Computed values

Q: What does r²SCAN give for F on O's site next to La on Hf's site in HfSiO4 (space group I41/amd) (remark: the host may rearrange around F_O–La_Hf(-2))?
A: The (0/2-) CTL above the VBM is 4.99 eV.

Task: estimate the HSE06 result for a hafnium-on-lithium antisite in HfLiRbS3 (space group Cmcm, No. 63) (remark: further charges may be stable).
Answer: (3+/2+) CTL above the VBM 1.90 eV, (3+/2+) CTL below the CBM 0.61 eV, (2+/+) CTL above the VBM 2.05 eV and (2+/+) CTL below the CBM 0.47 eV